DFT results

When LaZr3 (Pmm2) is calculated with GGA-PBEsol, the lowest optical phonon at the zone centre (negative if imaginary) is 37.44 cm⁻¹. When EuIn2O4I (P4/mmm) is calculated with r²SCAN, the lowest optical phonon at the zone centre (negative if imaginary) is -61.33 cm⁻¹.